Relaxed structures from a DFT study of a Si dangling bond (backed by two Si and one Ge) near the interface of HfO2/SiO2 on Si0.5Ge0.5(001) strained to Si

They can include metastable forms and reference structures, such as a clean host or a free molecule. Learned potentials proposed many of the starting structures, and made any amorphous part.

A reaction's end (Ge40H5Hf33O130Si82, charge +1), relaxed in r2SCAN:
290
Lattice="10.8885 0 0 0 10.8885 0 1.0953 -0.3708 38.3968" pbc="T T T"
O 2.746 2.791 0.048
O 8.281 8.157 0.051
Si 9.448 9.285 0.124
Si 3.971 3.868 0.16
Si 1.986 7.096 0.218
Si 4.009 9.514 0.241
Si 1.531 1.741 0.286
Si 7.138 7.041 0.318
Si 7.348 1.71 0.46
Si 8.897 3.551 0.711
Si 0.193 8.111 1.42
Si 2.784 0.118 1.534
Si 5.544 2.707 1.533
Ge 5.56 8.278 1.541
Si 8.463 0.023 1.598
Si 3.008 5.513 1.568
Ge 10.889 2.808 1.712
Si 8.263 5.526 1.668
Si 9.774 6.803 2.947
Ge 1.553 9.47 2.89
Si 4.215 1.361 2.955
Ge 6.989 3.988 2.979
Ge 1.543 4.205 2.97
Ge 4.337 6.818 3.016
Ge 7.011 9.586 2.968
Ge 9.756 1.256 3.149
Si 2.89 2.743 4.318
Si 8.386 8.163 4.315
Si 5.578 0.009 4.365
Si 8.376 2.69 4.446
Si 0.163 5.479 4.415
Si 2.943 8.185 4.37
Ge 5.682 5.457 4.458
Ge 0.283 10.787 4.474
Ge 6.968 1.341 5.782
Ge 1.61 1.394 5.819
Ge 4.216 4.077 5.776
Si 9.722 4.084 5.8
Ge 1.57 6.83 5.767
Ge 7.081 6.845 5.824
Si 4.272 9.531 5.788
Ge 9.677 9.482 5.815
Si 2.953 0.005 7.204
Si 8.356 0.012 7.189
Ge 5.607 2.724 7.202
Si 11.055 2.714 7.198
Si 8.4 5.43 7.215
Si 2.922 5.494 7.19
Ge 11.073 8.142 7.235
Si 5.615 8.171 7.194
Ge 4.27 1.358 8.647
Si 9.699 1.35 8.582
Ge 1.577 4.09 8.563
Ge 6.998 4.097 8.612
Si 4.28 6.8 8.594
Ge 1.571 9.546 8.612
Ge 7.032 9.512 8.585
Ge 9.707 6.779 8.665
Ge 5.686 0.001 10.042
Si 11.008 -0.029 9.977
Si 8.346 2.684 9.983
Si 2.951 2.791 10.006
Si 5.602 5.439 10.007
Si 2.95 8.162 9.985
Si 8.366 8.179 10.046
Ge 11.102 5.415 10.063
Ge 1.551 1.358 11.247
Ge 9.635 4.052 11.413
Ge 1.6 6.839 11.432
Ge 6.978 6.794 11.401
Ge 4.308 9.5 11.418
Ge 7.043 1.373 11.506
Si 4.305 4.102 11.457
Si 9.692 9.528 11.454
Si 2.932 0.075 12.655
Ge 11.049 2.624 12.72
Si 2.981 5.498 12.83
Si 8.313 5.453 12.828
Si 11.063 8.173 12.811
Si 8.342 -0.067 12.924
Si 5.63 2.731 12.885
Ge 5.674 8.158 12.922
Ge 1.554 4.063 14.022
Ge 1.624 9.594 14.042
Si 4.25 1.302 14.165
Si 9.701 6.808 14.173
Ge 9.747 1.27 14.265
Ge 6.973 4.107 14.32
Ge 4.21 6.865 14.386
Ge 7.035 9.509 14.487
Si 2.641 2.5 15.381
Si 10.905 5.21 15.362
Si 0.548 0.173 15.524
Si 8.707 2.962 15.507
Si 3.268 8.777 15.542
Si 5.059 10.429 15.528
Si 5.844 5.755 15.663
Si 8.265 7.819 15.778
O 1.57 1.384 15.915
O 9.822 4.093 15.949
O 7.059 6.763 16.072
H 0.772 5.859 16.454
O 3.094 3.294 16.721
O 8.171 2.195 16.838
H 5.303 0.022 16.917
O 11.212 10.252 16.928
O 2.499 8.667 17.01
O 5.124 5.409 17.074
O 8.954 8.052 17.252
Si 1.299 9.352 17.89
O 6.495 3.553 18.23
Si 7.873 2.711 18.347
Si 2.611 3.354 18.272
O 10.053 5.885 18.316
O 1.088 3.957 18.373
Si 5.325 4.639 18.475
Si 9.811 7.475 18.522
O 11.248 8.217 18.551
O 9.253 3.448 18.818
O 2.694 1.867 18.873
O 3.837 4.185 18.963
Si 10.53 4.47 18.973
O 1.981 10.237 19.053
O 7.459 1.49 19.292
O 5.949 5.571 19.639
Si 2.091 0.753 19.863
O 9.022 7.727 19.942
O 0.592 1.283 20.221
O 6.689 10.062 20.306
O 10.76 4.717 20.541
Si 7.554 0.537 20.581
O 9.153 0.257 20.753
Si 6.409 5.181 21.147
O 2.963 0.588 21.205
Si 10.41 1.032 21.381
O 7.857 4.524 21.396
Si 9.222 7.986 21.541
Hf 6.022 8.797 21.643
O 5.311 4.143 21.776
O 6.408 6.655 21.844
O 10.399 8.945 21.889
O 7.103 1.204 21.973
O 3.284 5.751 21.992
O 10.05 2.415 22.226
Hf 9.744 4.462 22.154
O 4.17 8.227 22.209
O 9.345 6.575 22.394
O 7.886 8.569 22.373
O 2.871 3.14 22.502
Si 3.914 4.358 22.528
O 1.573 7.686 22.475
O 11.058 0.274 22.661
Si 3.038 7.178 22.697
O 5.415 10.275 22.902
Hf 3.169 1.032 23.123
Hf 0.713 9.225 23.442
O 11.315 4.814 23.47
O 2.603 9.95 23.611
Hf 7.609 6.637 23.66
Hf 6.6 0.849 23.861
O 4.925 1.958 23.909
O 1.607 1.809 24.062
O 6.494 5.009 24.149
O 3.864 4.595 24.184
Hf 10.454 1.535 24.283
O 8.428 1.982 24.332
O 8.884 4.863 24.272
O 3.37 7.202 24.373
O 5.905 7.616 24.365
Hf 4.459 9.19 24.449
Hf 1.866 3.825 24.5
O 11.485 7.822 24.982
Hf 10.454 6.027 25.061
O 8.756 7.45 25.114
O 10.654 10.597 25.057
O 6.239 10.147 25.216
Hf 7.527 3.605 25.338
Hf 5.062 5.924 25.311
O 3.733 0.338 25.377
O 11.016 3.074 25.584
O 1.402 5.476 25.795
O 6.601 1.67 25.873
Hf 4.563 2.203 26.044
O 2.734 3.008 26.228
O 5.61 4.012 26.26
Hf 2.177 7.315 26.333
O 3.735 8.772 26.352
O 6.721 6.272 26.652
O 3.781 6.023 26.837
O 8.624 9.764 26.846
O 9.81 5.989 26.937
Hf 6.843 -0.246 27.077
Hf 8.32 7.583 27.106
Hf 10.543 10.418 27.108
O 1.471 0.775 27.176
O 8.015 3.754 27.234
O 1.298 9.117 27.19
Hf 3.039 10.475 27.22
O 9.941 1.451 27.354
Hf 0.955 2.714 27.479
O 4.704 0.894 27.676
O 6.514 8.814 27.876
Hf 6.527 4.913 28.216
O 9.993 7.937 28.348
O 1.958 6.897 28.395
O 7.28 1.129 28.515
O 10.404 3.909 28.538
O 2.255 3.787 28.649
Hf 8.891 2.488 28.697
O 4.92 3.67 28.784
Hf 3.397 5.467 28.816
O 8.044 6.162 28.88
Hf 9.975 5.852 29.073
O 5.241 6.388 29.175
O 2.787 9.717 29.182
O 10.636 10.328 29.196
Hf 0.853 8.508 29.297
Hf 5.611 1.874 29.524
O 0.934 1.867 29.678
O 7.311 3.461 29.729
Hf 5.788 8.328 29.702
O 5.421 10.486 29.978
O 3.741 1.508 30.225
O 11.083 6.936 30.447
Hf 2.366 2.968 30.529
O 9.284 1.868 30.598
O 2.913 5.113 30.707
O 7.404 8.208 30.685
Hf 3.614 10.364 30.831
Hf 10.911 0.486 30.902
O 9.555 4.644 31.102
O 4.422 8.472 31.202
O 0.946 9.361 31.207
O 5.871 2.482 31.572
Hf 7.942 3.236 31.707
O 1.957 0.862 31.925
O 1.078 3.685 32.004
Si 10.598 4.496 32.316
Si 7.733 8.412 32.252
O 3.528 3.386 32.394
O 7.085 4.917 32.394
O 9.193 7.857 32.533
Hf 11.185 7.866 32.452
O 9.903 0.087 32.606
O 2.418 7.212 32.576
O 7.475 9.96 32.624
Si 4.847 2.594 32.84
Hf 2.537 5.187 32.778
O 7.841 1.718 32.975
O 11.255 5.817 32.965
O 3.226 9.84 33.013
O 6.525 7.591 33.071
Si 8.428 0.246 33.239
O 4.264 1.123 33.236
Hf 4.088 7.96 33.247
Si 2.754 0.474 33.31
O 4.75 5.945 33.266
O 9.8 3.592 33.444
Si 6.399 5.939 33.401
O 5.445 3.306 34.188
O 11.235 8.708 34.259
O 1.914 0.78 34.626
O 2.473 5.21 34.751
O 7.231 5.831 34.81
O 8.273 0.048 34.866
Si 9.991 3.418 35.092
O 3.463 7.65 35.121
O 11.5 2.863 35.496
O 8.794 2.489 35.624
O 9.314 7.439 35.582
O 3.487 2.51 35.688
Si 5.114 2.774 35.703
O 9.651 4.88 35.691
Si 2.51 6.48 35.744
Si 10.805 8.13 35.688
Si 1.957 1.924 35.776
Si 8.508 6.051 35.791
Si 7.813 1.215 35.876
O 6.202 1.549 35.86
O 11.892 6.998 36.089
O 10.836 9.221 36.936
O 5.435 3.769 36.965
O 1.866 1.198 37.231
O 2.999 5.932 37.202
O 7.843 6.013 37.281
O 8.149 0.719 37.379
H 11.403 4.915 37.4
H 5.731 9.7 37.412
H 11.904 4.528 37.791
O 3.996 8.02 38.222

A reaction's end (Ge40H5Hf33O130Si82, charge +1), relaxed in HSE06:
290
Lattice="10.8885 0 0 0 10.8885 0 1.0953 -0.3708 38.3968" pbc="T T T"
O 2.889 2.727 0.038
O 8.349 8.078 0.094
Si 9.488 9.231 0.13
Si 4.066 3.85 0.158
Si 1.989 7.045 0.22
Si 4.089 9.391 0.21
Si 1.703 1.653 0.255
Si 7.436 1.732 0.43
Si 8.902 3.655 0.355
Si 7.248 6.923 0.358
H 10.442 3.362 0.52
Si 0.234 8.096 1.433
Si 2.911 0.036 1.502
Si 8.473 -0.005 1.547
Ge 5.633 8.185 1.531
Si 5.652 2.747 1.564
Si 3.064 5.494 1.555
Si 8.318 5.403 1.768
Ge 0.312 2.623 1.877
Si 4.272 1.371 2.926
Ge 1.547 9.518 2.882
Ge 1.631 4.261 3.033
Ge 4.318 6.847 3.04
Si 9.804 6.799 2.956
Ge 7.017 9.581 2.952
Ge 9.651 1.306 3.12
Ge 6.901 4.089 3.107
Si 2.948 2.735 4.335
Si 8.399 8.163 4.303
Ge 0.259 -0.03 4.438
Si 5.595 0.015 4.356
Si 0.18 5.501 4.442
Si 2.922 8.234 4.365
Si 8.333 2.759 4.459
Ge 5.618 5.499 4.526
Ge 6.979 1.346 5.785
Ge 1.613 1.415 5.814
Ge 4.2 4.093 5.836
Si 9.733 4.099 5.811
Ge 1.588 6.856 5.782
Ge 7.077 6.879 5.838
Ge 9.682 9.51 5.79
Si 4.278 9.551 5.786
Si 2.957 0.02 7.198
Si 8.365 0.022 7.186
Ge 5.627 2.735 7.21
Si 11.063 2.735 7.203
Si 2.905 5.506 7.219
Si 8.403 5.454 7.21
Si 5.622 8.202 7.2
Ge 11.082 8.175 7.223
Ge 4.265 1.385 8.646
Si 9.703 1.367 8.578
Ge 1.556 4.119 8.588
Ge 7.01 4.118 8.617
Si 4.285 6.822 8.593
Ge 7.026 9.547 8.594
Ge 1.576 9.568 8.615
Ge 9.704 6.815 8.657
Ge 5.683 0.032 10.043
Si 11.009 -0.008 9.973
Si 8.354 2.702 9.981
Si 2.95 2.819 10.004
Si 5.604 5.461 10.001
Si 2.957 8.182 9.981
Si 8.362 8.207 10.041
Ge 11.084 5.447 10.069
Ge 1.551 1.381 11.243
Ge 9.629 4.075 11.419
Ge 6.978 6.817 11.396
Ge 1.6 6.865 11.43
Ge 4.308 9.523 11.418
Si 9.691 9.551 11.447
Ge 7.041 1.399 11.506
Si 4.305 4.127 11.452
Si 2.933 0.098 12.646
Ge 11.05 2.645 12.713
Si 2.986 5.524 12.822
Si 8.306 5.476 12.821
Si 11.059 8.197 12.802
Si 8.342 -0.047 12.915
Si 5.625 2.757 12.879
Ge 5.676 8.179 12.916
Ge 1.559 4.086 14.011
Ge 1.624 9.617 14.031
Si 4.248 1.322 14.155
Si 9.696 6.831 14.161
Ge 9.746 1.29 14.258
Ge 6.967 4.133 14.31
Ge 4.214 6.888 14.381
Ge 7.038 9.528 14.478
Si 10.899 5.229 15.342
Si 2.642 2.519 15.37
Si 0.551 0.196 15.512
Si 8.7 2.985 15.49
Si 3.272 8.802 15.525
Si 5.06 10.448 15.509
Si 5.849 5.779 15.659
Si 8.266 7.839 15.771
O 1.567 1.409 15.895
O 9.814 4.116 15.921
O 7.06 6.789 16.064
H 0.756 5.874 16.441
O 3.087 3.308 16.714
O 8.162 2.224 16.823
H 5.304 0.04 16.898
O 11.223 10.278 16.917
O 2.508 8.694 16.994
O 5.14 5.419 17.069
O 8.96 8.068 17.243
Si 1.309 9.377 17.872
O 6.487 3.555 18.241
Si 7.874 2.729 18.334
Si 2.605 3.376 18.261
O 10.068 5.914 18.316
O 1.088 3.984 18.367
Si 5.324 4.649 18.468
Si 9.823 7.501 18.511
O 11.256 8.246 18.532
O 9.247 3.481 18.793
O 2.68 1.894 18.87
O 3.834 4.203 18.947
Si 10.528 4.492 18.962
O 1.992 10.258 19.036
O 7.485 1.503 19.281
O 5.945 5.576 19.636
Si 2.087 0.77 19.85
O 9.042 7.754 19.935
O 0.585 1.278 20.214
O 6.686 10.081 20.292
O 10.745 4.718 20.532
Si 7.553 0.55 20.571
O 9.148 0.263 20.76
Si 6.399 5.191 21.144
O 2.959 0.612 21.19
Si 10.408 1.036 21.377
O 7.842 4.538 21.407
Si 9.22 7.992 21.536
Hf 6.019 8.805 21.62
O 5.298 4.162 21.774
O 6.394 6.665 21.838
O 10.385 8.947 21.922
O 7.094 1.212 21.96
O 3.275 5.771 21.997
Hf 9.735 4.47 22.146
O 10.049 2.418 22.221
O 4.176 8.24 22.211
O 9.335 6.579 22.382
O 7.876 8.564 22.353
O 2.866 3.163 22.507
Si 3.906 4.38 22.529
O 1.581 7.714 22.473
O 11.058 0.283 22.656
Si 3.04 7.199 22.697
O 5.438 10.266 22.9
Hf 3.155 1.049 23.106
Hf 0.719 9.243 23.446
O 11.296 4.815 23.471
Hf 7.599 6.643 23.649
O 2.614 9.971 23.604
Hf 6.598 0.857 23.849
O 4.911 1.947 23.901
O 1.599 1.829 24.046
O 3.859 4.613 24.182
O 6.491 5.019 24.155
Hf 10.453 1.552 24.27
O 8.423 1.995 24.328
O 8.874 4.875 24.266
O 3.369 7.221 24.371
O 5.903 7.617 24.374
Hf 4.465 9.201 24.447
Hf 1.861 3.839 24.499
O 11.482 7.837 24.98
Hf 10.445 6.041 25.05
O 8.749 7.448 25.106
O 10.658 10.621 25.056
O 6.238 10.163 25.217
Hf 7.52 3.617 25.34
Hf 5.063 5.929 25.316
O 3.73 0.343 25.393
O 11.019 3.074 25.582
O 1.394 5.492 25.78
O 6.593 1.685 25.855
Hf 4.557 2.199 26.032
O 2.73 3.014 26.216
O 5.605 4.018 26.264
Hf 2.174 7.326 26.328
O 3.727 8.783 26.348
O 6.717 6.275 26.658
O 3.773 6.036 26.834
O 8.63 9.77 26.844
O 9.804 5.999 26.928
Hf 6.849 -0.241 27.075
Hf 8.32 7.584 27.103
Hf 10.549 10.434 27.106
O 1.476 0.779 27.184
O 8.004 3.755 27.24
O 1.299 9.126 27.195
Hf 3.04 10.478 27.231
O 9.949 1.461 27.368
Hf 0.953 2.717 27.474
O 4.708 0.907 27.677
O 6.527 8.827 27.888
Hf 6.526 4.919 28.22
O 9.994 7.933 28.345
O 1.953 6.902 28.388
O 7.278 1.138 28.51
O 10.404 3.913 28.53
O 2.256 3.79 28.642
Hf 8.889 2.499 28.701
O 4.923 3.678 28.799
Hf 3.393 5.475 28.808
O 8.045 6.168 28.872
Hf 9.976 5.86 29.06
O 5.233 6.399 29.17
O 2.791 9.713 29.195
O 10.642 10.329 29.193
Hf 0.851 8.512 29.294
Hf 5.611 1.878 29.521
O 0.947 1.866 29.694
O 7.311 3.46 29.738
Hf 5.787 8.335 29.711
O 5.416 10.478 29.976
O 3.75 1.501 30.237
O 11.08 6.938 30.44
Hf 2.384 2.972 30.515
O 9.283 1.865 30.594
O 2.919 5.113 30.699
O 7.395 8.204 30.701
Hf 3.619 10.36 30.845
Hf 10.913 0.484 30.902
O 9.557 4.634 31.089
O 4.433 8.478 31.227
O 0.932 9.355 31.207
O 5.876 2.487 31.577
Hf 7.946 3.229 31.715
O 1.965 0.839 31.948
O 1.097 3.686 31.977
Si 10.611 4.479 32.287
Si 7.734 8.402 32.262
O 3.535 3.389 32.384
O 7.112 4.908 32.447
Hf 11.18 7.853 32.447
O 9.192 7.846 32.531
O 9.902 0.087 32.601
O 2.419 7.211 32.588
O 7.483 9.947 32.641
Si 4.849 2.598 32.838
Hf 2.538 5.185 32.766
O 11.26 5.799 32.938
O 7.837 1.703 32.971
O 3.248 9.84 33.04
O 6.535 7.584 33.089
Si 8.433 0.239 33.238
O 4.268 1.131 33.241
Si 2.768 0.469 33.328
O 4.759 5.949 33.276
Hf 4.083 7.95 33.275
O 9.835 3.534 33.395
Si 6.404 5.938 33.43
O 5.439 3.316 34.182
O 11.213 8.688 34.261
O 1.954 0.772 34.66
O 2.459 5.192 34.739
O 8.287 0.052 34.867
O 7.194 5.853 34.863
Si 10.015 3.405 35.043
O 3.445 7.611 35.145
O 11.526 2.858 35.471
O 9.662 4.897 35.544
O 8.82 2.489 35.603
O 9.287 7.446 35.608
O 3.509 2.526 35.705
Si 5.133 2.787 35.699
Si 2.473 6.445 35.747
Si 10.788 8.113 35.688
O 6.215 1.561 35.831
Si 1.984 1.937 35.787
Si 8.52 6.035 35.786
Si 7.822 1.228 35.858
O 11.858 6.967 36.076
O 10.842 9.191 36.945
O 5.484 3.775 36.96
O 2.901 5.875 37.22
O 1.905 1.244 37.267
O 7.963 5.897 37.315
O 8.119 0.756 37.373
H 10.296 3.831 37.422
H 5.778 9.585 37.369
O 4.029 7.939 38.209

A reaction's end (Ge40H5Hf33O130Si82, charge +1), relaxed in HSE06:
290
Lattice="10.8885 0 0 0 10.8885 0 1.0953 -0.3708 38.3968" pbc="T T T"
O 2.752 2.777 0.07
O 8.29 8.135 0.078
Si 9.451 9.268 0.134
Si 3.972 3.855 0.169
Si 1.981 7.086 0.221
Si 3.997 9.509 0.24
Si 1.537 1.729 0.294
Si 7.125 7.044 0.324
Si 7.339 1.695 0.471
Si 8.884 3.55 0.805
Si 0.196 8.1 1.425
Si 2.784 0.111 1.54
Si 5.544 2.698 1.548
Ge 5.551 8.283 1.544
Si 8.466 0.011 1.599
Si 3.01 5.506 1.567
Ge 10.91 2.797 1.735
Si 8.254 5.543 1.69
Ge 1.555 9.461 2.894
Si 4.213 1.351 2.962
Ge 6.989 3.966 3.003
Ge 1.553 4.207 2.984
Ge 4.34 6.811 3.018
Si 9.781 6.804 2.959
Ge 7.008 9.584 2.973
Ge 9.755 1.244 3.156
Si 2.897 2.738 4.323
Si 8.391 8.164 4.316
Si 5.576 0.004 4.369
Si 0.164 5.474 4.422
Si 2.947 8.179 4.369
Si 8.384 2.673 4.458
Ge 5.693 5.455 4.461
Ge 0.292 10.778 4.478
Ge 6.967 1.332 5.789
Ge 1.614 1.391 5.822
Ge 4.221 4.072 5.779
Si 9.726 4.078 5.804
Ge 1.572 6.829 5.77
Ge 7.092 6.846 5.83
Si 4.273 9.524 5.789
Ge 9.679 9.483 5.818
Si 2.958 0 7.203
Si 8.359 0.008 7.191
Ge 5.612 2.72 7.203
Si 11.057 2.71 7.198
Si 8.406 5.425 7.214
Si 2.926 5.49 7.185
Ge 11.077 8.14 7.233
Si 5.618 8.167 7.191
Si 9.7 1.349 8.581
Ge 4.271 1.357 8.647
Ge 1.58 4.089 8.561
Ge 7.001 4.095 8.612
Si 4.282 6.798 8.589
Ge 1.573 9.545 8.613
Ge 7.033 9.51 8.585
Ge 9.71 6.777 8.665
Ge 5.691 0 10.037
Si 11.008 -0.031 9.971
Si 8.349 2.682 9.978
Si 2.954 2.792 10
Si 5.602 5.439 9.999
Si 2.956 8.161 9.978
Si 8.368 8.178 10.04
Ge 11.107 5.412 10.059
Ge 1.551 1.358 11.239
Si 4.306 4.103 11.449
Ge 9.636 4.051 11.409
Ge 1.604 6.841 11.427
Ge 6.977 6.794 11.393
Ge 4.31 9.5 11.414
Si 9.693 9.527 11.445
Ge 7.045 1.373 11.503
Si 2.935 0.077 12.643
Ge 11.049 2.62 12.71
Si 2.989 5.5 12.821
Si 8.313 5.456 12.813
Si 11.062 8.174 12.799
Si 8.345 -0.07 12.914
Si 5.627 2.732 12.874
Ge 5.677 8.157 12.914
Ge 1.558 4.064 14.006
Ge 1.626 9.595 14.028
Si 4.249 1.302 14.153
Si 9.698 6.81 14.158
Ge 9.747 1.268 14.257
Ge 6.972 4.112 14.301
Ge 4.215 6.867 14.381
Ge 7.039 9.506 14.476
Si 10.9 5.209 15.338
Si 2.642 2.5 15.367
Si 0.554 0.175 15.509
Si 8.702 2.966 15.487
Si 3.274 8.782 15.525
Si 5.062 10.428 15.507
Si 5.854 5.757 15.654
Si 8.268 7.819 15.768
O 1.571 1.387 15.892
O 9.815 4.096 15.919
O 7.066 6.765 16.062
H 0.757 5.853 16.437
O 3.085 3.291 16.71
O 8.161 2.21 16.82
H 5.306 0.02 16.896
O 11.225 10.259 16.914
O 2.511 8.677 16.995
O 5.143 5.399 17.064
O 8.961 8.053 17.24
Si 1.311 9.361 17.872
O 6.489 3.54 18.244
Si 7.876 2.714 18.332
Si 2.605 3.361 18.258
O 10.067 5.899 18.314
O 1.088 3.97 18.367
Si 5.325 4.633 18.466
Si 9.823 7.486 18.509
O 11.258 8.229 18.532
O 9.248 3.465 18.791
O 2.679 1.879 18.868
O 3.834 4.188 18.943
Si 10.529 4.478 18.961
O 1.991 10.244 19.037
O 7.488 1.487 19.276
O 5.943 5.564 19.634
Si 2.085 0.757 19.849
O 9.043 7.743 19.933
O 0.583 1.266 20.213
O 6.686 10.07 20.291
O 10.744 4.707 20.531
Si 7.553 0.539 20.57
O 9.146 0.253 20.764
Si 6.396 5.181 21.143
O 2.956 0.603 21.19
Si 10.407 1.028 21.377
O 7.839 4.529 21.408
Si 9.22 7.983 21.534
Hf 6.017 8.795 21.619
O 5.295 4.154 21.775
O 6.391 6.656 21.836
O 10.383 8.939 21.921
O 7.091 1.206 21.955
O 3.273 5.763 21.999
Hf 9.733 4.463 22.145
O 10.049 2.41 22.22
O 4.173 8.233 22.213
O 7.874 8.554 22.35
O 9.334 6.571 22.381
O 2.862 3.157 22.507
Si 3.904 4.372 22.53
O 1.579 7.706 22.475
O 11.058 0.277 22.657
Si 3.038 7.191 22.699
O 5.438 10.258 22.898
Hf 3.15 1.043 23.106
Hf 0.717 9.236 23.446
O 11.293 4.809 23.471
Hf 7.597 6.637 23.647
O 2.611 9.964 23.604
Hf 6.595 0.853 23.844
O 4.907 1.942 23.896
O 1.596 1.824 24.049
O 3.858 4.604 24.184
O 6.488 5.014 24.157
Hf 10.451 1.547 24.271
O 8.42 1.99 24.326
O 8.871 4.87 24.266
O 3.368 7.213 24.372
O 5.901 7.612 24.373
Hf 4.463 9.195 24.444
Hf 1.857 3.834 24.501
O 11.479 7.831 24.981
Hf 10.443 6.035 25.05
O 8.747 7.443 25.105
O 10.655 10.616 25.056
O 6.233 10.161 25.215
Hf 7.517 3.612 25.34
Hf 5.059 5.925 25.318
O 3.724 0.341 25.388
O 11.016 3.071 25.583
O 1.391 5.488 25.78
O 6.589 1.682 25.85
Hf 4.552 2.199 26.027
O 2.726 3.011 26.219
O 5.603 4.014 26.264
Hf 2.172 7.321 26.331
O 3.724 8.781 26.345
O 6.714 6.275 26.66
O 3.771 6.032 26.837
O 8.627 9.768 26.841
O 9.802 5.997 26.929
Hf 6.847 -0.24 27.07
Hf 8.318 7.583 27.1
Hf 10.546 10.431 27.105
O 1.471 0.778 27.186
O 8 3.756 27.239
O 1.296 9.124 27.193
Hf 3.036 10.478 27.225
O 9.944 1.458 27.366
Hf 0.95 2.715 27.479
O 4.701 0.91 27.671
O 6.524 8.829 27.882
Hf 6.524 4.921 28.221
O 9.993 7.932 28.342
O 1.949 6.898 28.39
O 7.271 1.141 28.504
O 10.397 3.914 28.536
O 2.252 3.786 28.649
Hf 8.884 2.496 28.698
O 4.919 3.688 28.802
Hf 3.392 5.469 28.814
O 8.044 6.168 28.876
Hf 9.976 5.862 29.059
O 5.23 6.404 29.174
O 2.788 9.714 29.189
O 10.637 10.326 29.191
Hf 0.849 8.511 29.293
Hf 5.604 1.879 29.52
O 0.93 1.872 29.693
O 7.306 3.46 29.735
Hf 5.788 8.34 29.705
O 5.412 10.489 29.969
O 3.74 1.511 30.229
O 11.074 6.941 30.442
Hf 2.366 2.973 30.53
O 9.27 1.858 30.592
O 2.899 5.11 30.702
O 7.398 8.222 30.697
Hf 3.614 10.37 30.836
Hf 10.903 0.484 30.898
O 9.558 4.62 31.128
O 4.435 8.489 31.216
O 0.932 9.359 31.203
O 5.875 2.47 31.58
Hf 7.94 3.232 31.709
O 1.957 0.85 31.929
O 1.09 3.682 32.016
Si 10.609 4.485 32.332
Si 7.738 8.419 32.258
O 3.541 3.397 32.384
O 7.087 4.91 32.412
O 9.197 7.864 32.529
Hf 11.185 7.861 32.45
O 9.906 0.091 32.606
O 2.427 7.215 32.58
O 7.484 9.963 32.641
Si 4.846 2.592 32.841
Hf 2.543 5.192 32.775
O 7.857 1.722 32.985
O 11.268 5.814 32.954
O 3.23 9.844 33.02
O 6.541 7.592 33.081
Si 8.438 0.25 33.245
O 4.253 1.128 33.235
Si 2.75 0.473 33.314
O 4.765 5.958 33.276
Hf 4.093 7.963 33.256
Si 6.411 5.943 33.412
O 9.832 3.591 33.476
O 5.435 3.294 34.195
O 11.228 8.69 34.266
O 1.915 0.783 34.63
O 2.479 5.219 34.747
O 7.241 5.831 34.819
O 8.287 0.053 34.872
Si 10.009 3.414 35.115
O 3.469 7.651 35.13
O 11.514 2.859 35.53
O 8.821 2.478 35.648
O 9.322 7.423 35.599
O 3.496 2.49 35.705
Si 5.119 2.76 35.709
O 9.65 4.867 35.723
Si 2.517 6.48 35.746
Si 10.809 8.118 35.696
Si 1.966 1.913 35.791
Si 8.512 6.042 35.806
Si 7.826 1.216 35.88
O 6.218 1.548 35.858
O 11.9 6.994 36.096
O 10.834 9.202 36.948
O 5.438 3.746 36.976
O 1.877 1.181 37.241
O 2.993 5.928 37.205
O 7.841 6.01 37.292
O 8.148 0.725 37.387
H 11.402 4.861 37.434
H 5.711 9.688 37.405
H 11.853 4.464 37.877
O 3.983 8.015 38.235
